Simulation summary

Formula & Space group & System & Functional & Result \\
\hline
LaPb2TaO6 & I4/m & at 6 GPa & r²SCAN & calculated electronic band gap 1.92 eV \\
cubic LaBa2SbO6 & No. 225 & - & LC-ωPBE & calculated electronic band gap 11.41 eV \\
monoclinic PdCs2IClBr2 & No. 6 & - & r²SCAN+rVV10 & formation enthalpy -1.54 eV/atom \\
tetragonal Sn2HfFeMn & No. 119 & - & LDA & frequency of the lowest Γ-point optical mode (negative values denote imaginary frequencies) 65.49 cm⁻¹ \\